{"formula": "BaPt(SO4)2", "sg": "C2/m", "xc": "r2SCAN", "energy above hull (E_hull) [meV per atom]": 30, "atomization energy per atom [eV atom⁻¹]": 4.72, "ρ [g/cm3]": 4.57, "SOC-corrected formation energy [eV atom⁻¹]": -1.687}
{"formula": "cadmium telluromolybdate", "sg": "P-421m", "case": "CB electrons", "xc": "HSE06+SOC", "thermopower S with 1e+18 carriers/cm³ at 600 K [μV/K]": -762, "thermopower S with 1e+19 carriers/cm³ at 600 K [μV/K]": -564, "thermopower S with 1e+20 carriers/cm³ at 600 K [μV/K]": -366, "thermopower S with 1e+21 carriers/cm³ at 600 K [μV/K]": -170}